Computed values

PBEsol + Boltzmann transport with a constant mean free path gives LuNiPb (space group P-62m) (r2SCAN structure) (remark: not checked against measurements) a relative resistivity change in a transverse magnetic field (orbital effect, averaged over three axes, B times mean free path of 100 T nm) of 1.1 %, a relative resistivity change in a transverse magnetic field (orbital effect, averaged over three axes, B times mean free path of 1000 T nm) of 37 %, a longitudinal orbital MR ratio [ρ(B) − ρ(0)]/ρ(0) at Bℓ = 100 T nm, three-axis mean of 0.50 % and a longitudinal orbital MR ratio [ρ(B) − ρ(0)]/ρ(0) at Bℓ = 1000 T nm, three-axis mean of 14 %.
r2SCAN + SOC + Boltzmann transport with a constant mean free path predicts that YHg (space group Pm-3m) (r2SCAN structure) (remark: not checked against measurements) has a relative resistivity change in a transverse magnetic field (orbital effect, averaged over three axes, B times mean free path of 100 T nm) of 0.60 %, a relative resistivity change in a transverse magnetic field (orbital effect, averaged over three axes, B times mean free path of 1000 T nm) of 21 %, a longitudinal orbital MR ratio [ρ(B) − ρ(0)]/ρ(0) at Bℓ = 100 T nm, three-axis mean of 0.14 % and a longitudinal orbital MR ratio [ρ(B) − ρ(0)]/ρ(0) at Bℓ = 1000 T nm, three-axis mean of 4.3 %.
HSE06 + Boltzmann transport with a constant mean free path gives L12 Ni₃Ge (r2SCAN structure) (remark: not checked against measurements) a relative resistivity change in a transverse magnetic field (orbital effect, averaged over three axes, B times mean free path of 100 T nm) of 1.1 %, a relative resistivity change in a transverse magnetic field (orbital effect, averaged over three axes, B times mean free path of 1000 T nm) of 41 %, a longitudinal orbital MR ratio [ρ(B) − ρ(0)]/ρ(0) at Bℓ = 100 T nm, three-axis mean of 0.25 % and a longitudinal orbital MR ratio [ρ(B) − ρ(0)]/ρ(0) at Bℓ = 1000 T nm, three-axis mean of 3.8 %.
r2SCAN + Boltzmann transport with a constant mean free path predicts that In₈RhLa₂ (space group P4/mmm, no. 123) (r2SCAN structure) (remark: not checked against measurements) has a relative resistivity change in a transverse magnetic field (orbital effect, averaged over three axes, B times mean free path of 100 T nm) of 3.4 %, a relative resistivity change in a transverse magnetic field (orbital effect, averaged over three axes, B times mean free path of 1000 T nm) of 69 %, a longitudinal orbital MR ratio [ρ(B) − ρ(0)]/ρ(0) at Bℓ = 100 T nm, three-axis mean of 1.6 % and a longitudinal orbital MR ratio [ρ(B) − ρ(0)]/ρ(0) at Bℓ = 1000 T nm, three-axis mean of 23 %.
r2SCAN + Boltzmann transport with a constant mean free path predicts that ScAuSi (space group P-6m2) (r2SCAN structure) (remark: not checked against measurements) has a relative resistivity change in a transverse magnetic field (orbital effect, averaged over three axes, B times mean free path of 100 T nm) of 1.1 %, a relative resistivity change in a transverse magnetic field (orbital effect, averaged over three axes, B times mean free path of 1000 T nm) of 85 %, a longitudinal orbital MR ratio [ρ(B) − ρ(0)]/ρ(0) at Bℓ = 100 T nm, three-axis mean of 0.074 % and a longitudinal orbital MR ratio [ρ(B) − ρ(0)]/ρ(0) at Bℓ = 1000 T nm, three-axis mean of 1.7 %.
LAK + Boltzmann transport with a constant mean free path gives Pd₂B (space group Pnnm, no. 58) (r2SCAN structure, axes c < a < b) (remark: not checked against measurements) a relative resistivity change in a transverse magnetic field (orbital effect, averaged over three axes, B times mean free path of 100 T nm) of 0.39 %, a relative resistivity change in a transverse magnetic field (orbital effect, averaged over three axes, B times mean free path of 1000 T nm) of 15 %, a longitudinal orbital MR ratio [ρ(B) − ρ(0)]/ρ(0) at Bℓ = 100 T nm, three-axis mean of 0.14 % and a longitudinal orbital MR ratio [ρ(B) − ρ(0)]/ρ(0) at Bℓ = 1000 T nm, three-axis mean of 6.5 %.
LAK + Boltzmann transport with a constant mean free path gives Ti2Rh6B (space group Fm-3m) (r2SCAN structure) (remark: not checked against measurements) a relative resistivity change in a transverse magnetic field (orbital effect, averaged over three axes, B times mean free path of 100 T nm) of 0.85 %, a relative resistivity change in a transverse magnetic field (orbital effect, averaged over three axes, B times mean free path of 1000 T nm) of 35 %, a longitudinal orbital MR ratio [ρ(B) − ρ(0)]/ρ(0) at Bℓ = 100 T nm, three-axis mean of 0.22 % and a longitudinal orbital MR ratio [ρ(B) − ρ(0)]/ρ(0) at Bℓ = 1000 T nm, three-axis mean of 5.2 %.
PBEsol + Boltzmann transport with a constant mean free path gives V2IrB2 (space group Pnnm) (r2SCAN structure, axes c < a < b) (remark: not checked against measurements) a relative resistivity change in a transverse magnetic field (orbital effect, averaged over three axes, B times mean free path of 100 T nm) of 1.9 %, a relative resistivity change in a transverse magnetic field (orbital effect, averaged over three axes, B times mean free path of 1000 T nm) of 43 %, a longitudinal orbital MR ratio [ρ(B) − ρ(0)]/ρ(0) at Bℓ = 100 T nm, three-axis mean of 0.99 % and a longitudinal orbital MR ratio [ρ(B) − ρ(0)]/ρ(0) at Bℓ = 1000 T nm, three-axis mean of 18 %.